Computed values

When Pb on the In site (Pb_In) in Ga₅InP₃As₃ in P3m1, No. 156 (1 in 4) is calculated with MACE-MPA-0 (machine-learned potential), the ΔE_sub is 1.00 eV.

We ran r²SCAN on a (110) slab of GaMn₂Mo in Fm3̄m, No. 225 (6.2 Å film) (remark: doubtful) and found that its electronic density of states near the Fermi level (within about 0.2 eV) is 0.613 states/eV per atom, its spin polarization ratio near the Fermi energy is 16.21 % and its highest spin magnetic moment among all atomic sites is 3.898 Bohr magnetons.

When a (010) slab of RbSbS₂ in P1̄, No. 2 (9.2 Å film) is calculated with vdW-DF-cx, the calculated lowest direct band-gap energy E_dir is 1.899 eV.

We ran AM05 on a neutral Zr-on-Mo antisite (6-fold site) in ZrMoN2 in P31m (36-atom cell) and found that its calculated electronic gap between occupied and empty levels is 0.000 eV.

We ran PBEsol on a (110) slab of tin disulfide in I4̄2d, No. 122 (6.1 Å film) and found that its electron affinity χ is 5.36 eV. Experimentally, SnS2 (P-3m1) has an electron affinity of 4.2 eV.

We ran GAM on a (101) slab of Zn₄Ag in I4/mmm, No. 139 (8.2 Å film) (remark: doubtful: it includes the strain energy of another functional's geometry) and found that its E_surf is 0.89 J m⁻².

When a (010) slab of rubidium tin trichloride in Amm2, No. 38 (15.2 Å film) is calculated with HISS (remark: doubtful: the cells may differ in a second way, such as a distortion that only some of them made, so their differences needn't come from the stated change), the calculated lowest direct band-gap energy E_dir is 3.216 eV.

We ran PBEsol on Ga₃InHf₈C₄ in Imm2, No. 44 and found that its cell volume per atom is 16.2 Å³/atom.

When the (001) surface of Nb3WMo2 in Imma (13.6 Å film) is calculated with SG4, the electronic density of states near the Fermi level (within about 0.2 eV) is 0.868 states/eV per atom.

We ran PBEsol on Mn₂Pt₃Co₄ in C2/m, No. 12 and found that its formation energy per atom is -0.01 eV per atom.

When Mo₂TaW₆Nb₃ in Immm, No. 71 is calculated with HSE06, the calculated bandgap energy is 0.00 eV.

We ran rev-vdW-DF2 on a (010) slab of Mo₂W₄Nb in Fmm2, No. 42 (8.9 Å film) and found that its electronic density of states near the Fermi level (within about 0.2 eV) is 0.785 states/eV per atom.

We ran r²SCAN on Si on the C site (Si_C) in Zr₂ScMgC in P4/mmm, No. 123 (1 in 6) and found that its ΔE_sub is 2.37 eV.

We ran r²SCAN on a neutral vacancy on the Sr sublattice (V_Sr) (3-fold site) in SnPd₂Sr₅ in Fmmm, No. 69 (32-atom cell) and found that its mean outward displacement of first-shell atoms from the defect site is 0.234 Å and its maximum displacement of a host atom from its unrelaxed position is 0.925 Å.

When a (10-11) film of Pt2Sn5 (about 8 Å thick, with Ge for the outermost Sn) is calculated with PBEsol, the mean nearest-neighbour distance is 2.713 Å, the distance between the outermost atomic planes is 6.141 Å and the distance from a substituent to the closest unsubstituted atom of the slab is 2.683 Å.

We ran PBEsol on Au4Sn in I4/m and found that its bulk modulus B_0 is 138 GPa.

We ran GAM on a (110) slab of BaGeAs₂ in I4̄2d, No. 122 (15.8 Å film) and found that its valence band maximum below the vacuum level is 3.59 eV.

We ran HSE06 on the (100) surface of PtNi6Zn2 in C2/m (3.8 Å film) and found that its work function is 4.05 eV.

When MoZr₃Si₂ in Pmc2₁, No. 26 is calculated with r²SCAN, the electronic density of states near the Fermi level (within about 0.4 eV) is 0.636 states/eV per atom.

We ran rVV10 on a 2D sheet of TiHf₂Se₄Te₂ in C2/m, No. 12 (1 layer) and found that its work function is 5.17 eV.

When Ag on the Mg site (Ag_Mg) in MgCaLi₂Cl₆ in R3, No. 146 (1 in 4) is calculated with PET-OMat-S (machine-learned potential), the ΔE_sub is 4.19 eV.

When CuCoSr₂P₂ in P6̄m2, No. 187 is calculated with HSE12s (remark: doubtful: the run may have ended in a false, metastable or unconverged electronic or spin state), the calculated bandgap energy is 0.00 eV.

We ran HSE06 on a (111) slab of Ga₆FeY₂ in Fm3̄m, No. 225 (19.8 Å film) (remark: doubtful: it includes the strain energy of another functional's geometry) and found that its E_surf is 0.93 J m⁻².

When KNa2Au3C6 in C2/m is calculated with PET-OMat-S (machine-learned potential), the polycrystalline transverse sound velocity is 1.978 km s⁻¹ and the Debye characteristic temperature from elastic data is 237.7 K.